crystal, system, method, result
vapor-phase abstraction reaction of SiH(CH3)3 with fluorine atoms producing Si(CH3)3 and HF, -, ωB97X-D3(BJ), newly formed F–H bond distance in product 2 0.93 Å; Mayer bond order between the newly bonded F and H atoms in the second product 0.97; net charge on F in the second product from Hirshfeld population analysis -0.22 e
gas-phase abstraction SiH(N(CH3)2)3 + F → Si(N(CH3)2)3 + HF, -, ωB97X-D3(BJ), newly formed F–H bond distance in product 2 0.93 Å; Mayer bond order between the newly bonded F and H atoms in the second product 0.97; net charge on F in the second product from Hirshfeld population analysis -0.22 e
gas-phase oxidative addition Ru(PhEt) + HF → RuH(PhEt)F, PhEt: ethylbenzene, ωB97X-D3(BJ), "reacting F-H bond distance in reactant 2 0.93 Å; F-H Mayer BO (reacting bond, reactant 2) 0.97; F Hirshfeld charge (reactant 2) -0.22 e"